Computed values

| formula | symmetry | system | theory | remark | theoretical band gap [eV] | measured |
|---|---|---|---|---|---|---|
| In₆As₅N | P31m, #157 | - | DFT-HSE06 | - | 0.00 | - |
| layered hexagonal ScN | - | - | RPBE | - | 0.51 | ScN (Fm-3m): band gap = 0.9 eV |
| MgBeO2 | P3m1 | +0.5% uniaxial strain along [1-100] | DFT-PBEsol | - | 4.48 | - |
| Si₆GeC₅ | P31m, #157 | -1% equibiaxial strain in (0001) | DFT-PBE | - | 1.42 | - |
| In₄NP₃ | R3m, #160 | -3% axial strain along [11̄00] at fixed cross-section | DFT-HSE06 | doubtful: the step to a band edge, which was taken from another method's bands, may not hold here | 0.00 | - |
| Na₂H₂BiI | Pm, #6 | - | HSE06@PBE | - | 0.96 | - |
| Pb₂ZrTiO₆ | P4mm, #99 | -1% equibiaxial strain in (001) | DFT-PBE | - | 2.46 | - |
| PbO | - | isolated sheet, +0.5% in-plane biaxial strain | DFT-PBE | - | 2.49 | - |
| ZnIn₂Se₂Te₂ | C2, #5 | - | HSE06@PBE | - | 1.30 | - |
| SnC7 | P-43m | - | GW (G0W0@PBE) | - | 2.42 | - |
| tetragonal SrC₂ | - | uniaxial strain ε = -1.5% along [110] | DFT-PBEsol | - | 1.30 | - |
| Ga₂SeS | P6̄m2, #187 | ordered P6̄m2 structure with 33% unlike-atom pairs | PBE0@PBE | - | 2.43 | - |